With r2SCAN on r2SCAN+rVV10 geometries, we obtain for a surface Ti atom (bonded to 5 N, and to O of the adsorbate; 0.1 Å below the adsorbate-free surface's top heavy atom; one of 2 alike) beside reacted hexafluoroacetylacetone (enol) (split into C5H2F5O2 (on Ti) and F (on Ti)) on clean TiN(100) surface (coverage 0.86 × 10¹⁴ cm⁻²) (remark: other products may be lower) a ground-state q_Bader(Ti) of 1.88 e, a Bader charge on Ti in the core-hole state, including the charge of the hole of 1.50 e and a max–min spread in initial-state Ti 2p3/2 chemical shifts among like atoms of 0.33 eV.